PBE0-D3(BJ)//ωB97X-D3(BJ) predicts that gaseous MnCp(CO)(CNMe)⁻ (doublet, anion of: carbonyl(cyclopentadienyl)(methyl isocyanide)manganese) (remark: the quartet is spin-contaminated, so the true gap may differ much) has an electronic spin-state splitting E_quartet − E_doublet of 0.67 eV. ωB97M-V//ωB97X-D3(BJ) predicts that gaseous CrCp(CO)(NO)⁺ (doublet, cation of: carbonyl(cyclopentadienyl)(nitrosyl)chromium) (remark: the quartet is spin-contaminated, so the true gap may differ much; a ground state's spin is unsure; spin-contaminated) has an electronic spin-state splitting E_quartet − E_doublet of 0.01 eV.